With r²SCAN+rVV10, we obtain for rhombohedral KDyS$_{2}$(10$\bar{1}$1) with a rhombohedral Bi$_{2}$Se$_{3}$(0001) overlayer, lattice match 2 a work of separation of 0.219 J/m², a shortest distance across of 3.13 Å and an interface dipole of 0.674 eV.
Calculations on C2/m Ga4GeO8(001) on Pnnm FeAs2(101), fit 3 with r²SCAN+rVV10 with HSE06 band edges yield a valence offset (film less substrate) of -3.29 eV and a conduction offset (film less substrate) of -0.369 eV.
With r2SCAN, we obtain for Y$_{2}$Ge in Cmcm a mass that the first step takes up as Mg of 3.2 %.
With r²SCAN+rVV10, we obtain for tetragonal ZnSb$_{2}$O$_{6}$(100) with a hexagonal MoP(10$\bar{1}$0) overlayer a shortest distance across of 1.57 Å and an interface dipole of -0.877 eV.
Calculations on tetragonal Dy$_{2}$O$_{2}$Te(102) with an InSe(0001) [P6$_{3}$/mmc] overlayer with r²SCAN+rVV10 yield a work of separation of 0.382 J/m², a shortest distance across of 3.27 Å and an interface dipole of 0.468 eV.
Calculations on rhombohedral Ge$_{4}$As$_{2}$Te$_{7}$(0001)/hexagonal WSe$_{2}$(0001) with r²SCAN+rVV10 with HSE06 band edges yield a valence offset (film less substrate) of 0.355 eV and a conduction offset (film less substrate) of -0.896 eV.
Calculations on the trigonal Co$_{2}$AlSi$_{2}$(0001)/hexagonal CdSe(11$\bar{2}$0) contact with r²SCAN+rVV10 with HSE06 band edges (remark: this method failed a lab check: a barrier's change between two metals on one substrate) yield an electron barrier of -0.216 eV and a hole barrier of 1.67 eV.
With r²SCAN+rVV10, we obtain for hexagonal MoSe$_{2}$(0001) with a trigonal Ba$_{3}$MgNb$_{2}$O$_{9}$(0001) overlayer a work of separation of 0.465 J/m², a shortest distance across of 3.01 Å and an interface dipole of -0.381 eV.
Calculations on a bilayer with PtS$_{2}$ on top of HfSe$_{2}$ with HSE06 with r²SCAN's spin-orbit shift yield a computed lower sheet's gap of 1.13 eV and a computed upper sheet's gap of 2.62 eV.
With r²SCAN+rVV10 with HSE06 band edges, we obtain for cubic GaAs(100)/tetragonal AgLaOS(001) a valence offset (film less substrate) of 0.894 eV and a conduction offset (film less substrate) of -0.194 eV.
Calculations on tetragonal Si$_{3}$Ge(112) [diamond structure (110)] with a rhombohedral Bi$_{2}$Te$_{2}$Se(0001) overlayer with r²SCAN+rVV10 yield a work of separation of 0.477 J/m², a shortest distance across of 2.59 Å and an interface dipole of -0.230 eV.
Calculations on Pnnm CuSe2(010) on P42/mnm SnO2(101) with r²SCAN+rVV10 with HSE06 band edges (remark: this method failed a lab check: a barrier's change between two metals on one substrate) yield an electron barrier of 0.0748 eV and a hole barrier of 2.78 eV.
Calculations on NiAl(110) on top of LaAlO$_{3}$(10$\bar{1}$4) with r²SCAN+rVV10 with HSE06 band edges yield an electron barrier of 1.46 eV.
Calculations on cubic HfO$_{2}$(110) with a cubic Cu(110) overlayer with r²SCAN+rVV10 yield a shortest distance across of 1.98 Å and an interface dipole of 1.68 eV.
With r²SCAN+rVV10, we obtain for Fm-3m HoAs(100) on F-43m ZnS(110) a shortest distance across of 2.58 Å and an interface dipole of -0.834 eV.
With r²SCAN+rVV10, we obtain for cubic Tm$_{2}$O$_{3}$(110) with a cubic YbHg(110) overlayer (remark: this method failed a lab check: work of separation) a work of separation of 1.84 J/m².
With r²SCAN+rVV10 with HSE06 band edges, we obtain for trigonal MgBe$_{2}$N$_{2}$(0001)/tetragonal CuGaSe$_{2}$(103) a valence offset (film less substrate) of 0.146 eV and a conduction offset (film less substrate) of 4.21 eV.
Calculations on a bilayer with PtSeTe on top of BiOBr with HSE06 with r²SCAN's spin-orbit shift (remark: unreliable, as it has next to no gap) yield a computed lower sheet's gap of 3.08 eV and a computed upper sheet's gap of 1.13 eV.
With r²SCAN+rVV10, we obtain for cubic Pt(110) with a cubic Co$_{2}$MnSi(110) overlayer, lattice match 2 a work of separation of 4.47 J/m², a shortest distance across of 2.37 Å and a contact potential of -0.660 eV.
Calculations on the Si(111)/Y$_{3}$Si$_{5}$ interface, with segregated Sc with r2SCAN yield an interface energy of -0.371 J/m².
Calculations on P-3m1 Ti2O(01-11) on P21/c Ca3WO6(001) with r²SCAN+rVV10 yield a shortest distance across of 1.84 Å and an interface dipole of 0.590 eV.
Calculations on the orthorhombic Zr$_{2}$Se(100)/tetragonal SrBr$_{2}$(110) contact with r²SCAN+rVV10 with HSE06 band edges (remark: this method failed a lab check: a barrier's change between two metals on one substrate) yield an electron barrier of 1.31 eV and a hole barrier of 4.20 eV.
With r²SCAN+rVV10, we obtain for cubic KZnF$_{3}$(100) with a tetragonal BaSrTi$_{2}$O$_{6}$(110) [perovskite (100)] overlayer a work of separation of 2.07 J/m², a shortest distance across of 1.95 Å and an interface dipole of -2.02 eV.
Calculations on hexagonal MgTe(10$\bar{1}$0)/hexagonal CdSe(11$\bar{2}$0) with r²SCAN+rVV10 with HSE06 band edges yield a valence offset (film less substrate) of -0.0148 eV and a conduction offset (film less substrate) of 1.64 eV.
Calculations on cubic MgAl$_{2}$O$_{4}$(111) with a tetragonal La$_{2}$Pd$_{2}$O$_{5}$(110) overlayer with r²SCAN+rVV10 yield a work of separation of 2.84 J/m², a shortest distance across of 1.87 Å and an interface dipole of -0.728 eV.
Calculations on In0.4375Ga0.5625Sb/In0.125Al0.875Sb on In0.25Al0.75Sb(001) with HSE06 + spin-orbit coupling yield an electron barrier from the first layer into the second of 0.756 eV, a hole barrier from the first layer into the second of 0.395 eV, a computed first layer's gap of 0.256 eV and a computed second layer's gap of 1.41 eV.
With r²SCAN+rVV10, we obtain for cubic Ir$_{2}$P(100) with a cubic PdAs$_{2}$(100) overlayer a work of separation of 3.34 J/m², a shortest distance across of 2.37 Å and a contact potential of -0.292 eV.
Calculations on cubic SrZrO$_{3}$(110)/HfO$_{2}$(110) [Pca2$_{1}$] with r²SCAN+rVV10 with HSE06 band edges yield a valence offset (film less substrate) of 0.316 eV and a conduction offset (film less substrate) of -0.876 eV.
Calculations on Ru on Ga2AsP(110) with r2SCAN yield an interface energy of 1.34 J/m².
With r²SCAN+rVV10 with HSE06 band edges, we obtain for Pm-3m NiAl(110) on P21/m ZrSe3(001) (remark: this method failed a lab check: a barrier's change between two metals on one substrate) an electron barrier of 0.115 eV and a hole barrier of 0.831 eV.
Calculations on the Cd$_{0.625}$Zn$_{0.375}$Se/CdSe heterojunction (substrate: CdSe(001)) with HSE06 + spin-orbit coupling yield an electron barrier from the first layer into the second of -0.186 eV, a hole barrier from the first layer into the second of 0.0930 eV, a computed first layer's gap of 1.48 eV and a computed second layer's gap of 1.39 eV.
Calculations on orthorhombic SiS$_{2}$(110)/cubic Ge(110), lattice match 3 with r²SCAN+rVV10 with HSE06 band edges yield a valence offset (film less substrate) of -2.60 eV and a conduction offset (film less substrate) of 0.609 eV.